DFT results

We ran vdW-DF2 on In3NAsSb in Imm2, no. 44 and found that its electronic DOS in a window of about ±0.4 eV centered on the Fermi energy is 0.231 states/eV per atom. We ran HISS+SOC on Pt4Ag(101) surface in I4/m, no. 87 (9.9 Å thick) and found that its work function is 5.10 eV. When Sc2Zn(100) surface in I4/mmm, no. 139 (4.9 Å thick) is calculated with PBEsol, the work function is 3.44 eV. We ran r²SCAN on Sr2PdAl(11-20) surface in R3m, no. 160 (8.7 Å thick) and found that its specific surface energy is 0.65 J m-2. When a Mn atom occupying a Ga lattice site (Mn_{Ga}) (site 1 of 2) in α′-Ga2S3 in Cc, no. 9 (on 1 of 24 sublattice sites) is calculated with HISS, the calculated largest energy gap near the Fermi level is 2.155 eV, the total magnetization of the cell is 4 Bohr magnetons and the maximum atom-resolved spin moment is 4.460 Bohr magnetons. Experiment gives undoped Ga2S3 (Cc) a band gap of 3.2 eV. We ran LDA on HgZn3S4(11-20) surface in P3m1, no. 156 (7.7 Å thick) (remark: doubtful: it includes the strain energy of another functional's geometry) and found that its specific surface energy is 0.46 J m-2. We ran PBEsol on an As atom occupying a P lattice site (As_{P}) (6-fold site) in Ca3Al2P4 in C2/c, no. 15 (on 1 of 16 sublattice sites) and found that its substitution energy is 0.28 eV. We ran HISS on a Hf atom occupying an Y lattice site (Hf_{Y}) in Y2BiO2 in I4/mmm, no. 139 (Hf doping level: 25%) (remark: doubtful: the average over energy may be far from the value at the Fermi level itself, and can even change the other way) and found that its electronic DOS in a window of about ±0.4 eV centered on the Fermi energy is 0.142 states/eV per atom.